DFT results

1. tetragonal Fe2IrB (space group I-4): DFT-r2SCAN shear modulus G 88 GPa, E 234 GPa
2. trigonal Sr3La3Bi2Se4 (space group P-3m1): r2SCAN, with independent particles thin-film extinction coefficient (k) at λ = 248 nm 1.53, refractive index n of the film at 248 nm 2.44
3. cubic LuPd3Se4 (space group Pm-3n): DFT-r2SCAN theoretical density 7.97 g/cm³, energy relative to competing phases 86 meV/atom, cohesive energy E_c 4.16 eV atom⁻¹, density of states at the Fermi energy 0.38 per eV per atom
4. MgZn2N2 (space group P-3m1): DFT-HSE06 theoretical E_g 1.46 eV
5. MoAs2Te2 (space group R-3m): DFT-HSE06 theoretical E_g^dir 1.41 eV
6. tetragonal AgZnIn4 (space group I422): DFT-r2SCAN ω_p,mid/ω_p,max (principal values) 0.98, flat-surface solar absorptance 14 %, visible light transmittance of a film 10 nm thick 14 %, plasmonic figure of merit −ε′/ε″ at 633 nm 1.83, reflectance at 633 nm 86 %, reflectance contrast between polarisations at 633 nm 0 points
7. (103) orthorhombic LiRhGeO4 surface (space group Imma): DFT-r2SCAN (remark: may be polar) specific surface energy 1.53 J m⁻²
8. (210) orthorhombic AuGa surface (space group Pnma): DFT-PBEsol specific surface energy 0.93 J m⁻²
9. (01-12) rhombohedral LaBiFe2O6 surface (space group R3): r2SCAN+U specific surface energy 0.99 J m⁻²
10. triclinic BaAcScZrO6 (space group P1): DFT-HSE06 theoretical E_g^dir 5.51 eV, theoretical E_gap with SO coupling 5.46 eV
11. rhombohedral ZrNb3O6 (space group R-3), temperature: 300, grain: 50: DFT-r2SCAN lattice thermal conductivity along the most conductive direction at 300 K (BTE, r2SCAN) 13.82 W/(m K), direction-averaged phonon thermal conductivity of the isotopically pure crystal at 300 K from the Boltzmann transport equation with r2SCAN 12.30 W/(m K), four-phonon contribution to the total scattering rate of heat-carrying phonons at 300 K (BTE, r2SCAN) 2.5 %, MFP below which phonons contribute 50% of κ_lat at 300 K (r²SCAN, BTE) 119.1 nm, aa component of the lattice thermal conductivity tensor at 300 K (BTE with r2SCAN force constants) 11.49 W/(m K), κ_ph(300 K) parallel to b from the Peierls–Boltzmann equation at the r²SCAN level 11.49 W/(m K)
12. cubic TbPoF (space group P2_13): DD-r2SCANH (remark: 4f levels left out) lowest direct band-to-band transition energy minus band gap in DD-r2SCANH 0.00 eV
13. cubic Cu4ZnSn (space group F-43m): DFT-r2SCAN V/N 13.7 Å³/atom
14. tetragonal manganese tetrafluoride (space group I4_1md): r2SCAN+U maximum local magnetic moment 2.39 μ_B, μ_0M 0.61 T, FM stabilisation energy against the most favourable competing order 1 meV per magnetic atom
15. tetragonal Pd2CuZn2Al (space group P4/mmm): DFT-r2SCAN V/N 13.5 Å³/atom
16. BaY2Te3 (space group P-3m1): r2SCAN+rVV10 V/N 32.8 Å³/atom
17. rhombohedral Li6SrBi2Te (space group R3m), temperature: 300: r2SCAN+rVV10 c-axis lattice thermal conductivity at 300 K from the Boltzmann transport equation with r2SCAN 1.26 W/(m K)
18. (10-11) trigonal Cu4AlSi surface (space group P3m1): DFT-r2SCAN specific surface energy 1.11 J m⁻²
19. RuPtAl2 (space group P4/mmm): DFT-r2SCAN V/N 13.6 Å³/atom
20. hexagonal PdP (space group P6_3/mmc): DFT-r2SCAN charge-current spin polarization P_j (majority spin positive) 0.00 %, ω_p,min over all directions 5.62 eV, ħω_p (largest principal component) 7.59 eV, ρλ figure of merit 10.0 10⁻¹⁶ Ω m², best-axis resistivity scaling figure of merit ρ_0 × λ 6.9 10⁻¹⁶ Ω m², product of bulk resistivity and mean free path along the least favourable axis 13.0 10⁻¹⁶ Ω m²
21. ZnInON (space group Pca21): r2SCAN+rVV10 theoretical density 6.44 g/cm³, energy relative to competing phases 33 meV/atom, cohesive energy E_c 3.87 eV atom⁻¹
22. orthorhombic LuBeCrO4 (space group Pnma): DFT-HSE06 theoretical E_g 5.04 eV
23. monoclinic LaOSe (space group P2_1/c): DFT-r2SCAN K_0 81 GPa
24. orthorhombic Nb2ON2F (space group Fmmm): DFT-r2SCAN V/N 13.6 Å³/atom
25. alpha-germanium selenide: optB86b-vdW interlayer slip barrier per unit area 11.27 meV/Å², sliding energy barrier (higher value if there are two interlayer gaps) 11.27 meV/Å²
26. (210) orthorhombic LaLuSc2O6 surface (space group Pmc2_1): DFT-r2SCAN specific surface energy 1.47 J m⁻²
27. (501) orthorhombic Li2ZnAl2(CN2)5 surface (space group C222): DFT-r2SCAN specific surface energy 1.07 J m⁻²
28. monoclinic LiAlW2Si3N8 (space group Pm), temperature: 300: Boltzmann equation in the hybrid HSE06 direction-averaged lattice thermal conductivity κ_lat at 300 K from the HSE06 phonon BTE 107.54 W/(m K), lowest directional lattice thermal conductivity at 300 K from the Boltzmann transport equation with HSE06 3.97 W/(m K), ratio of largest to smallest principal lattice thermal conductivity at 300 K from the phonon Boltzmann equation at the HSE06 level 42.76, HSE06 mean relative line width of the phonon modes at 300 K from the Peierls-Boltzmann equation 0.34 %, wave-like tunneling fraction of κ_L at 300 K from the Boltzmann transport equation with HSE06 0.19 %
29. orthorhombic gallium tantalate (space group Pnc2): DFT-r2SCAN lattice thermal conductivity along the most conductive direction at 300 K (BTE, r2SCAN) 7.59 W/(m K)
30. tetragonal Al4SiTe4 (space group I-4): HSEsol net magnetic moment μ 0.00 μB per atom
31. rhombohedral palladium disulfide (space group R-3m): HSE06+D3 electronic part of the relative permittivity (ε_el) 14.85, minimum optical phonon frequency at q = 0 300 cm⁻¹, wavenumber of the highest vibrational mode at the Brillouin zone center with TO–LO splitting 370 cm⁻¹
32. trigonal Li3Ta2NbIr3Ga3 (space group P3m1): DFT-HSE06 theoretical E_g^dir 1.66 eV, theoretical E_gap with SO coupling 1.25 eV